Simulation summary

At the HSE06-D3(BJ)//r2SCAN+rVV10 level, the reaction N-H* + Zr(NMe2)4 → N-Zr(NMe2)3* + HNMe2 (first ligand exchange) on NH₂/H-terminated Si(100)-(2×1) (one of each per dimer, all NH₂ on the same side of the dimer row) (slab area 1.18 nm² per cell) (remark: not checked against measurements) shows a binding energy of the reactant to the surface (negative if bound) of -1.04 eV, an energy of reaction ΔEr (reactants and products both separated) of -0.72 eV, an energy of reaction ΔEr at the most favourable site studied (reactants and products both separated) of -0.91 eV, a reaction energy from isolated reactants to adsorbed products (before desorption) of -1.29 eV and an energy of desorption of the volatile reaction product of 0.57 eV.